Ag at the Ti position in tetragonal TiSrO3 in I4/mcm (charge -1, spin 1, about C1 symmetry, nucleus: Sr with 12 O at 2.60 to 2.98 Å, 3.37 Å from the atom with the most spin, mean of 4 alike) was studied in PBEsol on HSE06 geometries (remark: some of the distortion may be the host's own; the isotropic part lacks core polarization), where its ⁸⁷Sr Fermi contact constant a equals 0.56 MHz and its b(⁸⁷Sr) (hyperfine convention A∥ = a + 2b) equals -0.03 MHz.